(101) surface of α-cristobalite SiO2 with 4.9 Q³ silanols/nm², band of the Si-O stretch of OH bonded to Hf and Si (one mode per cell) at the reacting site before the step O-HfCl3* + MeOH → O-HfCl2(OMe)* + HCl (earlier: HfCl4 binds at O-H and loses Cl as HCl), A_cell = 1.6 nm² | PBEsol | average bond length for the stretching mode: 1.685 Å
amorphous InGaZnO4 with a surface OH density of 6.9 nm⁻², band of the Ga-O stretch of O bonded to Ga and Si (mixed with the symmetric Si-C stretch of CH3 bonded to Si; Si-O stretch of O bonded to Ga and Si; one mode per cell) at the reacting site before the step O-H* + O-SiMe2(NMe2)* → (O)2SiMe2* + HNMe2 (earlier: SiMe2(NMe2)2 binds at O-H and loses NMe2 as HNMe2), A_cell = 1.2 nm² | r2SCAN+rVV10 (remark: one small patch, and a learned potential made the glass) | average bond length for the stretching mode: 1.801 Å | longitudinal Cartesian force constant between the bonded atoms: 16.8 eV/Å² | relative weight of the specified vibration in the band: 39 %
(2×1)-reconstructed Si(100) surface with each dimer capped by one OH and one H and all OH on the same side of the row, band of the Si-O stretch of O bonded to Hf and Si (mixed with the symmetric Hf-O stretch of O bonded to Hf and Si; the higher in wavenumber of 2 such; one mode per cell) at the reacting site after the step O-H* + O-HfCl3* → (O)2HfCl2* + HCl (earlier: HfCl4 binds at O-H and loses Cl as HCl), A_cell = 1.2 nm² | r2SCAN+rVV10 (remark: the product may have lower forms) | average bond length for the stretching mode: 1.670 Å | longitudinal Cartesian force constant between the bonded atoms: 20.0 eV/Å² | relative weight of the specified vibration in the band: 67 %
amorphous Si3N4 surface carrying 4.3 × 10¹⁴ NH2/cm² and 4.3 × 10¹⁴ NH/cm², band of the antisymmetric N-H stretch of hydrogen-bonded NH2 bonded to Si (one mode per cell) at the reacting site after the step N-H* + Hf(NMe2)4 → N-Hf(NMe2)3* + HNMe2, A_cell = 1.2 nm² | r2SCAN+rVV10 (remark: one small patch, and a learned potential made the glass; the product may have lower forms) | average bond length for the stretching mode: 1.008 Å | longitudinal Cartesian force constant between the bonded atoms: 42.9 eV/Å² | length of the H···N hydrogen bond: 2.17 Å